First-principles data

crystal & symmetry & system & method & remark & result \\
\hline
the gas-phase dissociative electron attachment e⁻ + Zn(iPr) → Zn + iPr⁻ & - & - & r2SCAN-D4//ωB97X-D3(BJ) & not checked against measurements & thermochemical threshold at 0 K 0.76 eV \\
bixbyite In$_2$O$_3$ & Ia$\bar{3}$, No. 206 & (H$_{\mathrm{i}}$ + F$_{\mathrm{i}}$) complex, charge 0, atom: F with 3 In at 2.14 to 2.43 Å and 5 O at 2.45 to 2.72 Å, part of the defect & PBEsol ΔSCF on r2SCAN geometries & such values missed their lab check, which had only other elements & F 1s core-level binding energy shift relative to substitutional F on the O site in charge state +1 -1.49 eV \\
clean MgO(100) & - & surface O atom (bonded to 4 Mg, and to Si of the adsorbate; 0.3 Å above the adsorbate-free surface's top heavy atom) beside reacted trisilylamine (rearranged), surface coverage 0.71 nm⁻² & r2SCAN ΔSCF on r2SCAN+rVV10 geometries & its lab check passed, but had no case like this; other products may be lower & binding energy E$_b$ of the oxygen 1s level with respect to the vacuum level of the surface without adsorbates (calibrated to one measured line) 535.76 eV; oxygen 1s core-electron binding energy shift (ΔCEBE) from the same level in the substrate 1.89 eV; O 1s initial-state shift vs. the substrate line 1.87 eV; relaxation contribution to the O 1s chemical shift with respect to the substrate peak 0.02 eV \\
transformation of NH$_3$ plus Si(OH)$_2$(SiH$_3$)$_2$ into Si(OH)$_2$(NH$_2$)(SiH$_3$) plus SiH$_4$ under aqueous conditions & - & un-ionized molecules at 1 M in pure water, without explicit solvation & LC-ωPBE-D3(BJ)/SMD//B3LYP-D4 & checked against only a few measurements & Δ$_r$G(25 °C) -70.8 kJ/mol \\
atomic S adsorbed on Ru(0001), with a quarter layer of O in hcp hollows (2×2) & - & coverage of 0.99 nm⁻² & r2SCAN+rVV10 & not checked against measurements & adsorption energy (negative if bound) -5.43 eV \\
the gas-phase dissociative electron attachment e⁻ + ScH3 → ScH2 + H⁻ & - & - & PBE0-D3(BJ)//ωB97X-D3(BJ) & not checked against measurements & thermochemical threshold at 0 K 2.26 eV \\
α-cristobalite SiO2(101) with 4.9 single silanols per nm² & - & reacted HNEt2 (turned into C4H12N (with H from the slab, with no bond to the surface)), coverage 0.61 per nm² & r2SCAN on r2SCAN+rVV10 geometries & other products may be lower & ΔE$_{vac}$ (adsorbate-covered minus adsorbate-free surface) -0.79 eV \\
reaction Ir(hfac)(CO)2* + O* → Ir(CF3C(O)CC(CF3)O)(CO)2* + OH* on Ir(111) & - & hfac: hexafluoroacetylacetonate & harmonic transition-state theory on RPBE//rev-vdW-DF2 & - & base-10 logarithm of the per-site forward rate constant in s⁻¹ at 200 °C and unit coverages -2.6; base-10 logarithm of the per-site forward rate constant in s⁻¹ at 300 °C and unit coverages 0.2; base-10 logarithm of the per-site forward rate constant in s⁻¹ at 400 °C and unit coverages 2.2; log10 of the reverse rate constant in s⁻¹ at 300 °C, per site at unit coverages 0.2 \\
reaction Al(dmap)(CH3)2* → Al(dmap)(CH3)* + CH3* on Al/Ni-terminated NiAl(110) & - & dmap: 1-dimethylamino-2-propoxide & r2SCAN+rVV10//rev-vdW-DF2 & this method puts whole depositions too far uphill & reaction energy at infinite separation of the adsorbed species -0.37 eV \\
cluster of 3 Al atoms on Si(111) terminated by a single H on each top Si atom & - & no reaction with the surface & rev-vdW-DF2 & the same calculation in r2SCAN+rVV10 missed its lab check; rests on an intact structure that is metastable against reacting with the surface; the flat form may be barely stable, or a saddle; the flat form isn't level & energy of the heaped or upright form less the flat-lying form 0.08 eV \\
tetragonal YRu$_2$P$_2$ & I4/mmm, No. 139 & r²SCAN geometry & r2SCAN+SOC & - & areal ballistic conductance for transport normal to the (001) plane 0.567 ×10¹⁵ S/m²; areal ballistic conductance for transport normal to the (100) plane 0.409 ×10¹⁵ S/m²; areal ballistic conductance for transport normal to the (110) plane 0.390 ×10¹⁵ S/m²; areal ballistic conductance for transport normal to the (101) plane 0.443 ×10¹⁵ S/m²; areal ballistic conductance for transport normal to the (111) plane 0.419 ×10¹⁵ S/m² \\
diamond-cubic Ge & Fd$\bar{3}$m, No. 227 & K$_{\mathrm{i}}$ center & DFT-r2SCAN & - & net atomic charge of K from Bader analysis, defect charge state +1 0.57 e \\
delta-TaN & - & r²SCAN geometry & DFT-r2SCAN & the lattice has imaginary phonons at 295 K in one or more functionals & product of bulk resistivity and electron mean free path, ρ₀λ, for constant mean free path 4.63 ×10⁻¹⁶ Ω m² \\
wurtzite Al$_{0.75}$Sc$_{0.25}$N with 2.08% Gd on the cation sublattice & - & cell and ions relaxed to zero stress, one Al$_{35}$Sc$_{12}$GdN$_{48}$ SQS cell, single ferroelectric domain & r2SCAN+rVV10 & not checked against measurements & elastic stiffness constant C$_{11}$ 322 GPa; elastic stiffness constant C$_{12}$ 147 GPa; elastic stiffness constant C$_{13}$ 129 GPa; elastic stiffness constant C$_{33}$ 248 GPa; elastic stiffness constant C$_{44}$ 101 GPa \\
amorphous InGaZnO$_4$ surface with OH at an areal density of 6.9 nm⁻² & - & C atom (in C6H17N2OZr; bonded to 3 H and N; one of 2 alike) of the adsorbed product of the step O-Zr(NEtMe)3* + H2O → O-Zr(NEtMe)2(OH)* + HNEtMe (earlier: Zr(NEtMe)4 binds at O-H and loses NEtMe as HNEtMe), surface coverage 0.86 nm⁻² & HSE06 ΔSCF on r2SCAN+rVV10 geometries & not checked against measurements; one small patch, and a learned potential made the glass; the surface is metastable, as it has a lower form; the product may have lower forms & shift in carbon 1s binding energy from that of carbon bonded to 3 H and N in gaseous tetrakis(ethylmethylamino)zirconium -0.18 eV \\
atomic Cl adsorbed on Si-terminated NiSi2(111) & - & - & r2SCAN+rVV10//rev-vdW-DF2 & the same calculation in rev-vdW-DF2 missed its lab check & adsorption energy E$_{ads}$ (negative = bound) -3.67 eV; ΔE$_{form}$ (ref. HCl(g) and H$_2$(g)) -1.40 eV \\
gas-phase dissociative ionization e⁻ + SiMe2F2 → SiMeF2⁺ + CH3 + 2 e⁻ & - & - & CCSD(T)//ωB97X-D3(BJ) & not checked against measurements & thermochemical threshold at 0 K 11.84 eV \\
elementary step CH$_3$CH$_2$CH$_2$CH$_3$* + * → CH$_3$CH$_2$CH$_2$CH$_2$* + H* on Ni(111) & - & - & r2SCAN+rVV10//rev-vdW-DF2 & the same calculation in rev-vdW-DF2 missed its lab check & intrinsic activation energy of the surface step, from the adsorbed reactant 0.86 eV; saddle-point energy with respect to the gaseous reactant 0.28 eV \\
Rh(acac)(cod) adsorbed on Rh(111) precovered with 10.2 Si per nm² & - & 1.57 nm² cell, acac: acetylacetonate, cod: 1,5-cyclooctadiene & rev-vdW-DF2 & this method missed its lab check on clean surfaces; a bond is so stretched that an adsorbate may be little more than its pieces; an adsorbed state may be short-lived; it binds differently on the clean surface & adsorption energy relative to that on the clean surface (positive = destabilized) -0.99 eV \\
the reaction SiH2N(C(CH3)(NCH(CH3)2))(CH(CH3)2)* → iPr-amd* + SiH2* on Co(0001) & - & iPr-amd: N,N'-diisopropylacetamidinate & r2SCAN+rVV10//rev-vdW-DF2 & not checked against measurements & reaction energy at infinite separation of the adsorbed species -0.04 eV \\
hexagonal Zr & P6$_3$/mmc, No. 194 & vacancy-mediated Ag diffusion, substituting for Zr, as a complex with a vacant Zr site & optB86b-vdW on r2SCAN geometries & the same calculation in r2SCAN missed its lab check on differences between solutes & activation energy for diffusion including vacancy formation, thermal equilibrium vacancies 2.90 eV; activation energy of diffusion at a fixed vacancy concentration 0.73 eV \\
gaseous Ga(CF3) & - & name: (trifluoromethyl)gallium & CCSD(T)//ωB97X-D3(BJ) & not checked against measurements & adiabatic ionization energy 8.63 eV; EA_vert 0.54 eV; EA_adiab 0.62 eV; anion vertical detachment energy 0.68 eV \\
slab model of the cubic ZrO$_2$ (111) surface (Fm-3m, free-standing, 2 cation layers) & - & bare slab, symmetry preserved & r2SCAN+rVV10 & not checked against measurements; keeps its phase only while its symmetry is held & mean QTAIM charge of the cations in cation plane 1 from the surface (top and bottom averaged) 2.69 e \\
HI/MoSi$_2$(10$\bar{1}$1) (hexagonal phase, Si termination) & - & - & rev-vdW-DF2 & this method missed its lab check on binding energies; some starts fell apart, so it may be short-lived & G$_{ads}$ (harmonic), 10 Pa, 200 °C 0.71 eV; G$_{ads}$ (harmonic), 10 Pa, 300 °C 0.92 eV; G$_{ads}$ (harmonic), 10 Pa, 400 °C 1.13 eV \\